crystal; case; theory; remark; d(C–H) [Å]; perpendicular height above the outermost heavy atom of the adsorbate-free substrate [Å]
amorphous SiO2 with 4.1 OH per nm²; "C atom (in a molecule with no bond to the surface; bonded to 3 H and C; C-C 1.50 Å; one of 2 alike) of intact adsorbed (2,4-dimethylpentadienyl)(ethylcyclopentadienyl)ruthenium, coverage 0.69 per nm²"; r²SCAN+rVV10; "one small patch, and a learned potential made the glass; the surface is metastable, as it has a lower form"; 1.09; 3.2